Relaxed structures from a DFT study of interstitial H near the interface of amorphous Al2O3 on amorphous Si3N4

They can include metastable forms and reference structures, such as a clean host or a free molecule. Learned potentials proposed many of the starting structures, and made any amorphous part.

A periodic cell (Al104HN144O156Si108, net moment 1 μB), relaxed in HSE06:
513
Lattice="11 11 0 -11 11 0 0 0 22.616" pbc="T T T"
Si 0.877 6.195 0.141
Si 0.869 17.201 0.137
O 0.096 4.741 0.224
Si -5.157 12.135 0.234
Si 5.829 12.133 0.226
N -4.366 13.667 0.233
N 6.597 13.677 0.212
O 0.113 15.741 0.219
N 4.524 4.811 0.302
N 4.525 15.853 0.275
N -0.267 1.926 0.421
N 0.118 10.231 0.445
N -0.269 12.925 0.407
N 0.126 21.235 0.447
O 0.017 7.521 0.509
O 0.005 18.526 0.497
Si -0.863 8.882 0.719
Si -0.87 19.892 0.714
N 2.275 3.218 0.793
Al -8.993 9.899 0.754
Al 1.994 9.887 0.759
N 2.283 14.223 0.772
Si -4.998 15.183 0.777
Si 5.993 15.195 0.761
Al -2.2 2.36 0.967
Al -2.222 13.369 0.956
O -2.39 11.559 1.111
O 8.6 11.562 1.1
Si -7.826 12.745 1.078
Si 3.163 12.74 1.072
N 2.189 6.018 1.188
N 2.194 17.036 1.168
Si 3.145 4.604 1.297
N -9.028 11.614 1.335
N 1.962 11.61 1.33
Si 3.142 15.616 1.277
Si 3.299 7.3 1.414
N -4.102 9.125 1.375
N 6.902 9.123 1.399
Si 3.299 18.317 1.414
Si 0.307 0.655 1.519
Si 0.293 11.655 1.511
N -2.231 6.03 1.67
N -2.231 17.038 1.669
N -4.927 11.568 1.812
N 6.067 11.567 1.803
N -8.52 8.681 2.025
N 2.481 8.67 2.023
Si -3.497 10.693 1.985
Si 7.5 10.697 1.986
N -4.574 4.655 2.341
N -1.499 8.98 2.268
N -1.5 19.988 2.264
N -6.313 6.995 2.389
N 4.684 6.991 2.402
N -4.569 15.649 2.357
Si -5.149 8.343 2.52
Si 5.848 8.335 2.534
N 4.04 12.876 2.542
Si -2.357 7.487 2.621
N -6.954 12.877 2.552
Si -2.358 18.491 2.621
N -2.171 3.162 2.68
Si -2.861 4.739 2.669
N -2.17 14.162 2.682
Si -2.856 15.742 2.669
N 3.669 4.484 2.989
Si -6.11 11.397 3.05
Si 4.883 11.393 3.043
N 3.671 15.485 2.966
N -0.074 0.318 3.149
N -6.171 9.582 3.124
N 4.826 9.58 3.129
N -0.08 11.314 3.145
Si 5.096 5.449 3.173
Si 5.095 16.455 3.167
N -3.92 7.475 3.342
N 7.083 7.471 3.351
Si -7.812 9.288 3.462
Si 3.184 9.28 3.458
Si -1.304 10.125 3.59
Si 9.698 10.13 3.586
N -2.911 10.773 3.637
N 8.094 10.787 3.631
Si -7.628 13.935 3.725
Si 3.366 13.937 3.71
N 2.853 10.948 3.889
N -8.14 10.953 3.898
N 1.687 2.508 3.977
Si 1.334 11.834 4.048
N 1.683 13.504 3.97
N -1.523 18.209 4.045
N 0.356 4.931 4.135
N -1.541 7.203 4.056
Si -9.66 11.838 4.054
N 0.358 15.927 4.124
Si -2.136 3.108 4.437
N -2.579 4.965 4.45
Si -2.141 14.106 4.437
N 5.614 11.727 4.537
N -2.573 15.969 4.451
N -5.387 11.717 4.552
Si -0.86 5.818 4.698
Si -3.763 6.438 4.708
Si -0.853 16.82 4.689
Si -3.764 17.427 4.713
N -5.304 5.643 4.786
N -5.303 16.636 4.793
Si 0.71 3.572 4.98
Si -3.781 11.438 4.974
Si 7.218 11.446 4.965
Si 0.706 14.569 4.973
N -8.242 8.799 5.117
N 2.747 8.795 5.111
N -0.964 9.499 5.162
N -0.96 20.502 5.156
N -3.317 13.191 5.294
N 7.686 13.195 5.288
N 4.024 13.8 5.338
N -6.975 13.79 5.354
N -0.764 2.798 5.495
N -0.767 13.797 5.495
Si -1.674 7.975 5.596
Si -8.27 10.496 5.594
Si 2.722 10.491 5.585
Si -1.666 18.973 5.585
N -9.824 11.239 5.678
N 1.168 11.234 5.674
Si -6.103 12.392 5.902
Si 4.894 12.4 5.885
N -3.372 7.477 5.999
N -3.363 18.471 5.996
N -0.751 6.683 6.218
N -0.739 17.685 6.208
N -3.788 10.312 6.346
N 7.215 10.312 6.328
Si -0.112 21.416 6.346
Si 5.195 5.524 6.417
Si -0.12 10.415 6.353
Si 5.202 16.529 6.415
N 1.496 3.726 6.519
Si 2.943 7.828 6.475
N 1.497 14.732 6.508
Si 2.957 18.833 6.481
N -7.18 11.282 6.625
N 3.816 11.287 6.602
Si 3.166 3.438 6.698
N -6.366 7.237 6.718
N 4.618 7.233 6.709
Si 3.166 14.446 6.685
Si -3.819 13.904 6.81
Si 7.185 13.91 6.803
N -1.254 11.506 7.048
N 9.754 11.507 7.04
N 3.785 4.952 7.057
Si -3.815 8.673 7.088
Si 7.189 8.673 7.072
N 3.79 15.956 7.051
Si -0.956 2.171 7.167
N 1.842 6.73 7.237
N -4.948 12.64 7.187
N 6.051 12.648 7.167
Si -0.963 13.171 7.165
N 1.852 17.733 7.237
N -4.72 15.38 7.259
N 6.287 15.386 7.257
Si -2.63 10.697 7.547
Si 8.376 10.696 7.525
Si 0.164 6.503 7.579
N 0.448 9.421 7.622
Si 0.172 17.504 7.571
N 0.464 20.415 7.605
N -2.211 8.999 7.673
N 8.794 9 7.66
N -2.372 2.882 7.817
N -7.799 8.981 7.833
N 3.188 8.984 7.825
N -2.376 13.88 7.821
Si 0.88 3.924 8.143
N -7.505 13.524 8.13
N 3.491 13.527 8.114
Si 0.881 14.925 8.132
Si 2.936 5.838 8.246
Si -6.435 7.996 8.239
Si 4.555 7.999 8.225
Si -7.466 11.832 8.224
Si 3.523 11.835 8.196
Si 2.94 16.836 8.244
N 0.257 2.379 8.477
N -0.304 5.071 8.481
N 6.18 8.433 8.536
N 0.256 13.381 8.467
N -0.301 16.072 8.47
N -4.812 8.43 8.564
Si -0.836 8.86 8.622
Si -9.163 9.646 8.622
Si 1.828 9.648 8.626
Si -0.825 19.86 8.6
N -8.949 11.316 8.817
N 2.048 11.318 8.809
Si -4.733 12.116 8.827
Si 6.269 12.117 8.8
N -0.321 7.365 8.978
N 7.621 11.053 9.027
Si -4.962 15.069 9.03
Si 6.04 15.067 9.027
N -0.32 18.366 8.969
N 2.15 4.599 9.079
N -3.379 11.051 9.055
N 2.152 15.596 9.072
N 4.771 11.478 9.336
N 3.826 6.889 9.384
N -6.226 11.482 9.383
N 3.832 17.88 9.388
Si -2.707 3.248 9.475
Si -2.709 14.247 9.478
Si 3.267 3.431 9.596
N -3.497 4.813 9.589
N -4.298 13.556 9.572
N 6.704 13.552 9.558
Si 3.266 14.425 9.585
N -3.492 15.815 9.576
Si 1.195 1.534 9.678
Si 1.186 12.533 9.669
N -1.057 20.81 9.941
Si -0.408 6.032 9.962
N -1.081 9.788 9.98
N -6.33 15.316 10.004
N 4.67 15.304 10.002
Si -0.409 17.032 9.95
Si -4.805 8.444 10.299
Si 6.202 8.44 10.266
N 1.615 9.151 10.263
N 1.621 20.143 10.255
Si -2.611 10.332 10.442
Si 8.406 10.327 10.397
N 2.346 2.447 10.632
N 2.343 13.439 10.619
Al -7.92 8.115 10.697
Al 3.082 8.124 10.692
N -1.65 3.071 10.815
O -4.695 6.752 10.849
O 6.305 6.754 10.827
N -6.295 9.106 10.85
N 4.717 9.114 10.832
N -1.653 14.071 10.819
Si -3.33 5.742 10.909
O -1.779 6.179 10.93
Si 4.587 10.857 10.899
Si -3.331 16.744 10.895
O -1.778 17.18 10.92
Si 0.319 21.047 10.938
N 0.293 0.835 10.981
Al 4.576 5.812 11.049
Si 0.308 10.048 10.955
Si -6.414 10.851 10.954
N 0.278 11.837 10.969
Al 4.581 16.805 11.037
O 0.721 5.925 11.084
N 7.504 9.038 11.147
O 0.722 16.921 11.069
N -3.526 9.059 11.209
Si -1.146 1.601 11.555
N 8.681 11.42 11.644
Si -1.153 12.603 11.566
N -2.335 11.429 11.688
O 3.453 6.923 11.947
O -7.741 11.108 11.94
O 3.274 11.098 11.92
O 3.449 17.896 11.944
N -5.326 11.44 12.139
N 5.68 11.469 12.057
Al -8.349 12.761 12.315
Al 2.651 12.754 12.299
Al -1.767 4.005 12.416
O -3.328 4.98 12.446
O 0.003 9.601 12.434
Al -1.768 15.016 12.414
O -3.331 15.984 12.431
O 0.002 20.556 12.399
O 4.97 5.177 12.806
Al 0.939 5.812 12.785
Al 7.349 11.321 12.813
O 4.98 16.173 12.818
Al 0.944 16.807 12.768
Al 7.328 8.457 12.92
Al -3.647 11.323 12.902
Al -3.705 8.486 12.99
O 3.985 13.785 13.049
O -7.022 13.773 13.101
O -1.184 2.323 13.172
O -1.167 13.338 13.179
O -0.434 4.706 13.264
Al 4.725 10.268 13.318
O -0.433 15.719 13.257
O 1.989 4.451 13.36
O 6.184 7.248 13.441
Al -6.261 10.247 13.414
Al -5.661 12.766 13.45
Al 5.354 12.779 13.367
O 1.986 15.447 13.355
Al -6.686 7.248 13.474
O -4.826 7.247 13.486
Al 4.322 7.275 13.481
O 1.418 1.706 13.713
O 1.103 7.198 13.742
Al -1.072 9.759 13.708
O 1.435 12.704 13.701
O 1.152 18.197 13.712
Al -1.051 20.732 13.681
Al -4.488 5.497 13.835
O -2.125 8.304 13.809
O 6.662 9.871 13.775
O 7.09 12.796 13.839
Al -4.497 16.502 13.818
O -2.111 19.28 13.79
Al 0.637 3.37 13.909
O -7.061 8.854 13.915
O 3.959 8.89 13.904
O -4.389 9.868 13.916
O -3.925 12.794 13.929
Al 0.622 14.362 13.904
Al 3.678 15.404 13.928
Al 3.687 4.42 13.956
O 8.771 10.922 14.23
O -2.267 10.933 14.27
O 4.481 11.62 14.421
O -6.528 11.595 14.503
O 3.759 6.179 14.748
Al 8.748 12.714 14.802
O 3.822 17.159 14.781
O 0.264 9.884 14.894
Al -2.209 12.728 14.855
O 0.28 20.879 14.867
Al 0.855 8.219 15.043
Al 0.99 11.548 15.048
Al 0.892 19.214 15.011
O -3.113 6.001 15.083
Al -10.025 11.552 15.055
O -3.11 16.969 15.067
O -5.049 15.317 15.151
O 6.012 15.297 15.189
Al -2.194 7.468 15.406
Al -2.156 18.416 15.382
O -2.278 3.397 15.482
Al 7.514 10.24 15.457
O -2.253 14.433 15.487
Al -3.547 10.303 15.586
O -0.555 1.249 15.736
O 0.563 3.529 15.686
O 3.404 3.722 15.695
O -0.501 12.266 15.717
O 0.572 14.555 15.679
O 3.42 14.634 15.655
O -0.5 7.423 15.985
O -0.453 18.409 15.951
H 5.59 9.294 16.105
O 5.857 10.241 16.135
O 2.355 11.147 16.091
O -8.692 11.154 16.123
Al 4.241 11.275 16.135
Al -3.469 4.64 16.228
Al 3.045 6.769 16.214
O 2.194 8.321 16.192
Al -6.753 11.311 16.227
Al -3.54 15.584 16.204
Al 3.093 17.771 16.228
O 2.199 19.295 16.195
O -2.917 8.8 16.346
O 8.136 8.777 16.32
O 7.963 11.82 16.345
O -2.845 11.899 16.449
O -4.982 10.74 16.479
Al 5.001 14.451 16.477
Al -0.939 3.516 16.619
O 1.692 5.695 16.584
Al -6.022 14.521 16.566
Al -0.924 14.586 16.631
O 1.76 16.674 16.566
Al 1.97 3.948 16.698
Al 1.993 14.925 16.679
O 5.12 12.69 16.75
O -6.138 12.808 16.928
Al 0.1 6.268 17.18
Al 0.181 17.295 17.18
O -1.277 5.137 17.272
Al 5.833 7.237 17.273
Al -8.676 9.733 17.265
Al 2.351 9.745 17.281
Al -4.386 12.385 17.329
O -1.2 16.2 17.302
Al -1.092 11.823 17.368
Al 9.973 11.793 17.394
Al 6.755 12.514 17.446
O -4.213 14.264 17.367
O 6.884 14.294 17.448
O -4.232 16.754 17.513
O -4.214 5.737 17.558
O 4.112 6.82 17.609
O -7.035 10.145 17.599
O 3.995 10.225 17.626
O 4.133 17.83 17.644
O -1.485 2.443 17.945
O -1.394 13.511 17.961
O -1.441 10.197 18.062
O 9.55 10.213 18.069
O 4.547 15.094 18.067
O -6.476 15.24 18.132
Al -5.173 7.025 18.202
Al -2.804 8.972 18.239
Al 8.191 8.953 18.233
O 1.454 3.423 18.304
O -4.654 8.649 18.307
O 6.343 8.62 18.27
O 1.511 14.419 18.302
O 0.491 0.82 18.383
O 0.485 11.804 18.361
O 1.363 9.28 18.61
Al -5.583 10.153 18.622
O 1.331 20.28 18.602
Al 5.392 10.069 18.723
O 0.699 6.442 18.808
O -2.063 7.441 18.837
O 6.688 11.357 18.784
Al 6.262 15.454 18.802
O 0.875 17.449 18.783
O -1.977 18.473 18.825
O -4.284 11.418 18.855
Al -4.783 15.613 18.879
Al 3.8 6.205 19.276
Al -0.022 10.281 19.282
Al 3.644 17.239 19.288
Al -0.012 21.297 19.313
Al 1.474 1.942 19.444
Al -1.816 5.788 19.434
Al 1.468 12.918 19.422
Al -1.851 16.81 19.411
Al -1.839 3.169 19.497
Al -1.822 14.206 19.493
O -3.106 4.507 19.639
Al 4.001 14.367 19.649
O -3.105 15.522 19.602
O -0.676 4.453 19.737
O -7.746 12.822 19.718
O 3.26 12.785 19.692
Al -6.977 14.401 19.685
O -0.67 15.516 19.746
O -5.62 6.129 19.78
Al 1.287 7.799 19.843
Al 1.093 4.822 19.901
O 2.913 4.817 19.944
Al 1.093 15.82 19.905
Al 1.275 18.829 19.858
O 5.368 5.966 20.008
O 3.108 7.691 19.964
O 2.945 15.8 19.961
O 3.094 18.736 20
O -3.001 9.453 20.093
O 7.992 9.454 20.062
O -6.478 10.186 20.16
O 4.506 10.16 20.213
O -5.288 14.39 20.188
O 5.678 14.45 20.2
Al -3.094 11.307 20.303
Al 7.904 11.277 20.315
O 8.06 13.083 20.308
O -0.128 8.774 20.389
O -2.858 13.104 20.357
O -0.131 19.795 20.418
O -1.209 11.246 20.455
O 9.78 11.272 20.47
Al -1.78 8.193 20.609
Al -1.79 19.202 20.608
O -9.608 11.527 20.702
O 1.4 11.537 20.711
O 1.024 3.15 20.92
O 1.026 14.156 20.902
Al 3.299 11.334 20.984
Al -7.668 11.365 20.966
O -1.895 6.459 21.116
O 1.13 17.325 21.144
O -1.936 17.478 21.108
O 1.128 6.315 21.15
Al -6.891 8.722 21.174
Al 4.086 8.665 21.186
Al -3.79 14.394 21.219
Al 7.202 14.409 21.22
O -5.086 8.087 21.452
O 5.893 8.093 21.481
Al -0.066 0.522 21.715
Al -0.071 11.513 21.704
Al 5.316 6.284 21.831
O -4.245 11.067 21.796
O 6.746 11.059 21.788
Al -5.673 6.348 21.889
O 2.846 9.739 21.886
O -8.121 9.78 21.888
O -4.162 5.268 22.223
Al -3.937 9.242 22.166
Al 7.032 9.225 22.198
O -2.22 3.716 22.266
O -2.127 8.783 22.284
O -2.208 14.739 22.274
O -4.161 16.248 22.253
O -2.139 19.811 22.278
N -6.806 12.211 22.412
N 4.18 12.196 22.406
Al -2.272 5.471 22.537
O 3.904 7.418 22.494
O -7.075 7.467 22.497
Al -2.307 16.487 22.533
Si 0.785 3.257 22.576
Si 0.782 14.255 22.563
